{"compound": "amorphous oxide of Ga and Zn in the atomic ratio 1:5", "system": "O atom (neighbours Ga at 1.89 Å (which has 4 O), Zn at 1.97 Å (3 O), Zn at 2.06 Å (4 O), Zn at 2.28 Å (5 O); 2.22 Å from the defect) at an O vacancy (charge +2; the missing O was bonded to 4 Zn; nearest metals Zn at 2.1 Å, Zn at 2.4 Å, Zn at 2.6 Å, Zn at 3.0 Å and Ga at 3.2 Å)", "method": "r2SCAN with half a core hole", "remark": "such values missed their lab check; a learned potential made the glass; includes a lasting rearrangement of the glass", "shift in the O K-edge absorption threshold with respect to the same atom without the defect [eV]": -0.28, "shift in the center of gravity of the O K-edge absorption relative to the same atom without the defect [eV]": -0.36}
{"compound": "GaAs", "system": "oxygen dopant on an arsenic site paired with hydrogen in an interstitial position, M_tot = 1 μ_B at q = +1, M_tot = 0 μ_B at q = 0, metastable state at q = 0", "method": "DD-r2SCAN", "remark": "one charge is never the lowest (negative U); it has rearranged away from the named sites; such values missed their lab check", "Franck–Condon relaxation energy in charge state 0 after a vertical transition from charge state +1 [eV]": 0.57}
{"compound": "bare TiN(100)", "system": "reaction GaEt3 → GaEt2* + Et* (dissociative adsorption), 1.16 nm² cell", "method": "r2SCAN+rVV10", "zero-point correction to E_ads before reaction [eV]": 0.02, "zero-point energy correction to the reaction energy from the separated reactants to the product [eV]": -0.03}
{"compound": "amorphous In-Ga oxide (In:Ga = 1:2)", "system": "O atom (bonded to 2 In and 2 Ga; 3.49 Å from the defect) at interstitial H (charge +1; as a hydroxyl; nearest metals Ga at 2.6 Å, Ga at 2.6 Å, Ga at 2.7 Å, Ga at 3.1 Å and In at 3.3 Å)", "method": "HSE06 on r2SCAN geometries", "remark": "such values missed their lab check; a learned potential made the glass; includes a lasting rearrangement of the glass", "oxygen-17 quadrupolar coupling C_Q [MHz]": 3.42}
{"compound": "ordered Mg0.25Zn0.75Se", "space_group": "#215", "system": "iridium dopant on a magnesium site, ordered alloy", "method": "HSE06 hybrid DFT", "shortest Ir–Se separation, defect charge +2 [Å]": 2.38, "Ir displacement from the ideal lattice site, charge state +2 [Å]": 0.11, "shortest Ir–Se separation, defect charge +1 [Å]": 2.42, "Ir displacement from the ideal lattice site, charge state +1 [Å]": 0.01, "shortest Ir–Se separation, defect charge 0 [Å]": 2.48, "Ir displacement from the ideal lattice site, charge state 0 [Å]": 0.00}
{"compound": "SiH3CH3* → SiH2CH3* + H* on F-precovered, Si-terminated tetragonal MoSi2(112) (16.9 F/nm²)", "system": "cell cross-section 1.24 nm^2", "method": "optB88-vdW//rev-vdW-DF2", "remark": "the same calculation in rev-vdW-DF2 missed its lab check on clean surfaces' barriers; the layer has a lower arrangement that the search missed; the surface itself rearranges; the layer rearranges into a higher form than its reference, and a lower one may exist; may include a further rebuilding of the surface; only an estimate, as no saddle converged; it binds differently on the clean surface", "ΔΔE_TS (covered − clean, each vs. gas phase) [eV]": 1.00}
{"compound": "HfSiO4", "space_group": "#141", "system": "boron dopant on a silicon site paired with antisite silicon on the hafnium sublattice, charge -2, Cs symmetry, local vibrational mode: the 2nd highest of 3, mostly of atoms other than the defect's B, in a phonon gap", "method": "HSE06 at r2SCAN's lattice", "remark": "its lab check passed, but had no case like this", "harmonic frequency ω [cm-1]": 818}
{"compound": "Si(100)-(2×1), with one H on each dimer atom", "system": "Sb atom (in Cl2Sb; bonded to 2 Cl, and to Si of the surface) of the adsorbed product of the step Si-H* + SbCl3 → Si-SbCl2* + HCl, coverage 0.85 per nm²", "method": "r2SCAN+rVV10", "remark": "the product may have lower forms", "min. Sb-Cl bond distance [Å]": 2.37, "largest bonded Sb–Cl distance [Å]": 2.38, "Sb–Si(surf) bond length [Å]": 2.63, "vertical position with respect to the top non-H surface atom prior to adsorption [Å]": 2.4}
{"compound": "zb Al0.75Sc0.25N with 2.08% anion substitution by P", "system": "unstressed, disorder represented by a single Al36Sc12PN47 quasirandom cell", "method": "HSE06 on r2SCAN+rVV10 geometries", "remark": "this method missed its lab check", "calculated band gap E_g (counting any defect levels) [eV]": 3.41}
{"compound": "elementary step MoOCl4* → MoOCl3* + Cl* on the Si termination of Mo3Si(110) at 17.7 nm⁻² Mo precoverage", "system": "cell cross-section 1.35 nm^2", "method": "harmonic transition-state theory on RPBE//rev-vdW-DF2", "remark": "an adsorbed state may be short-lived; it may split as it lands; may be too fast, as any rise to the separated fragments isn't counted", "log10 of the rate constant of the forward reaction in s⁻¹ at 200 °C": 10.4, "log10 of the rate constant of the forward reaction in s⁻¹ at 300 °C": 10.8, "log10 of the rate constant of the forward reaction in s⁻¹ at 400 °C": 11.1}
{"compound": "Si0.5Ge0.5(100)-(2×1):H with one H per dimer atom", "system": "Sn atom (in C6H18N3Sn; bonded to 3 N, and to Si of the surface) of the adsorbed product of the step Si-H* + Sn(NMe2)4 → Si-Sn(NMe2)3* + HNMe2, coverage = 0.82/nm2", "method": "HSE06 ΔSCF on r2SCAN+rVV10 geometries", "remark": "not checked against measurements; one random arrangement of the alloy; the product may have lower forms", "Sn 3d5/2 BE shift referenced to Sn bonded to 4 N in the free tetrakis(dimethylamino)tin molecule [eV]": -1.38}
{"compound": "hydroxylated α-Al2O3(0001) surface with 15.3 bridging OH groups per nm²", "system": "Cr atom (in C5CrO5; bonded to 5 C, and to O of the surface) of the adsorbed product of the step Cr(CO)6 → Cr(CO)5* + CO, coverage = 0.73/nm2", "method": "HSE06 ΔSCF on r2SCAN+rVV10 geometries", "remark": "not checked against measurements; the product may have lower forms; less sure for a transition metal in a compound", "shift in Cr 2p3/2 core ionisation energy relative to chromium attached to 6 C in Cr(CO)6 gas [eV]": -2.01}
{"compound": "amorphous In-Ga-Zn oxide (In:Ga:Zn = 2:1:3)", "system": "In atom (bonded to 6 O; 3.85 Å from the defect) at an O vacancy (charge +2; the missing O was bonded to 2 In and 1 Zn; nearest metals In at 2.3 Å, In at 2.5 Å, Zn at 2.8 Å, Ga at 2.9 Å and Ga at 3.0 Å)", "method": "r2SCAN meta-GGA", "remark": "not checked against measurements; a learned potential made the glass; without the cell's charged background, about 0.2 eV higher per unit of positive charge; with the core hole its sign may differ", "In 1s binding energy shift without final-state effects, relative to the In average in the defect-free film [eV]": -0.13, "defect-induced initial-state shift in the In 1s binding energy of the same atom [eV]": -0.37}
{"compound": "pristine (111) facet of Ir", "system": "ordered monolayer of the carboxylic acid C12H24O2 (R-COOH → RCOO* + ½ H2, R = undecyl), 1-molecule cell, 5.24 molecules/nm²", "method": "optB88-vdW on rev-vdW-DF2 geometries", "remark": "not checked against measurements; noisy by about 0.05 eV", "substrate work function before coating [eV]": 5.77}
{"compound": "reconstruction of the clean β-phase Ga2O3 (010) face, decorated with 20.4 hydrogen adatoms per nm²", "system": "1.37 nm^2 surface supercell", "method": "r2SCAN+rVV10", "remark": "a rebuilt layer, which a real surface needn't reach", "average Bader charge before modification on lifted surface Ga bonded to 3 added H [e]": 1.95, "mean Bader charge after the modification, lifted surface Ga bonded to 3 H of the added atoms [e]": 1.26, "avg. Ga–O backbond length, pre-modification (only bonds left intact, raised surface Ga with 3 added H attached) [Å]": 2.077, "final mean length of the Ga–O back bonds that survive modification, for surface Ga lifted and bonded to 3 added H [Å]": 1.975}
{"compound": "SrF2(111)", "system": "reaction SrBr* + F* → Sr vacancy + SrFBr(g) at a top Sr atom (originally bonded to 7 F), 1.29 nm^2 surface supercell", "method": "HSE06-D3(BJ)//r2SCAN+rVV10", "remark": "not checked against measurements", "energy to desorb the etch product [eV]": 6.62}
{"compound": "a 3-atom Zn cluster on Rh(111)", "system": "lowest form found, unreacted with the surface", "method": "r2SCAN+rVV10", "remark": "this method missed its lab check; the slab's magnetism may be an artefact", "energy per atom to break the cluster up completely into isolated adatoms on the surface [eV]": 0.11, "reaction energy for cluster(N) → cluster(N−1) + isolated adatom, all adsorbed [eV]": 0.25, "E_form per atom (vs. bulk metal) [eV]": -0.53, "E_b/n relative to isolated gas-phase atoms (positive = bound) [eV]": 2.21}
{"compound": "amorphous indium gallium zinc oxide with an atomic ratio of In:Ga:Zn = 1:4:1", "system": "Ga atom (bonded to 4 O; 3.75 Å from the defect) at interstitial H (charge -1; as a hydroxyl; nearest metals Ga at 2.4 Å, Zn at 2.5 Å, Ga at 2.8 Å, In at 2.8 Å and Zn at 3.0 Å)", "method": "HSE06 on r2SCAN geometries", "remark": "such values missed their lab check; a learned potential made the glass; metals trap two of the electrons, and in HSE06 such forms are almost never as stable as charge +1", "C_Q(⁷¹Ga) [MHz]": 28.6}
{"compound": "amorphous oxide of Ga and Zn in the atomic ratio 1:1", "system": "O atom (bonded to 1 Ga and 2 Zn; 3.27 Å from the defect) at an O vacancy with one H 4.0 Å away (charge -1; as H on metal; the missing O was bonded to 2 Ga and 2 Zn; the metals nearest to the vacant site are Ga at 1.3 Å, Zn at 1.8 Å, Zn at 2.1 Å, Zn at 3.2 Å and Zn at 3.4 Å)", "method": "LAK on r2SCAN geometries", "remark": "such values missed their lab check; a learned potential made the glass; metals trap two of the electrons", "oxygen-17 quadrupolar coupling C_Q [MHz]": 3.82}
{"compound": "single In atom adsorbed on clean GaN(10-10)", "method": "transition-state theory on PBEsol", "remark": "the same calculation in r2SCAN+rVV10 missed its lab check on barriers; the prefactor is assumed, and may be tenfold off", "site-to-site jump frequency per path along the easiest direction at 25 °C [s⁻¹]": 2.1e+09, "site-to-site jump frequency per path along the easiest direction at 100 °C [s⁻¹]": 1.3e+10, "site-to-site jump frequency per path along the easiest direction at 250 °C [s⁻¹]": 1.2e+11, "site-to-site jump frequency per path along the easiest direction at 400 °C [s⁻¹]": 4.1e+11}
{"compound": "Ti2CN", "space_group": "I41/amd", "system": "interstitial Cl, most stable site, Cl taken from HCl with release of H2", "method": "PBEsol on rescaled r2SCAN geometries", "remark": "not checked against measurements; the lowest interstitial has a host atom off its site, which may take a high barrier to reach; in the undisturbed crystal it would dissolve less, bind to vacancies much more strongly and perhaps move faster; the small cell strains the interstitial, raising its energy", "solution energy without ZPE correction [eV]": 6.93, "zero-point-corrected dissolution energy (zero-point term from r²SCAN) [eV]": 6.95}
{"compound": "CoSi2", "space_group": "#225", "system": "molybdenum in an interstitial position paired with a vacancy on the cobalt sublattice, in a hole beside the vacant site", "method": "RPBE + defect scattering theory", "remark": "not checked against measurements", "residual resistivity increase per at.% of defects, dilute limit [μΩ cm per at.%]": 23.9}
{"compound": "HfC", "space_group": "Fm-3m", "system": "F migration by the interstitial mechanism, at rest F takes a site of C and pushes that atom out", "method": "r2SCAN + harmonic transition-state theory", "remark": "not checked against measurements; most of the impurity would be trapped at vacancies, so a measured diffusivity would be lower; reaching this path from the most stable site may cost more", "log10 of the diffusion coefficient in m²/s at 100 °C": -45.0, "log10 of the diffusion coefficient in m²/s at 400 °C": -28.3, "log10 of the diffusion coefficient in m²/s at 800 °C": -20.7, "activation energy for diffusion from the Arrhenius slope at 400 °C [eV]": 2.76, "base-10 logarithm of the Arrhenius prefactor for diffusion in m²/s at 400 °C": -7.7}
{"compound": "MgF2 (bulk)", "space_group": "P42/mnm", "system": "etch reaction MgF2(s) + CH3CN(g) → MgF2(CH3CN)(g)", "method": "RPBE//r2SCAN+rVV10", "remark": "only r2SCAN+rVV10 has a lab check's verdict", "energy of the overall reaction per atom removed [eV]": 2.17}